* diamond-cubic Ge in Fd-3m, Fe on Ge's site, at the measured lattice, charge -2, spin 2, about D2d symmetry: r²SCAN on HSE06 geometries combined contribution of all iron atoms to the net spin magnetisation 3.34 electrons, combined contribution of all germanium atoms to the net spin magnetisation 0.66 electrons
* hexagonal La2O3 in P-3m1, Fe on La's site, charge +3, spin 2, about C1 symmetry: HSE06 (remark: this charge is never the stable one; a lower, rearranged state exists) combined contribution of all iron atoms to the net spin magnetisation 2.61 electrons, combined contribution of all lanthanum atoms to the net spin magnetisation 0.03 electrons, combined contribution of all oxygen atoms to the net spin magnetisation 1.36 electrons